DFT results

When WGeSi (I4mm) is calculated with SCAN, the density of electronic states g(E) within roughly 0.2 eV on either side of the Fermi level is 0.098 states/eV per atom.
When the Ti$_5$NbN$_6$(100) surface (C2/m) (slab thickness = 4.5 Å) is calculated with PBE, the theoretical band-gap energy is 0.00 eV.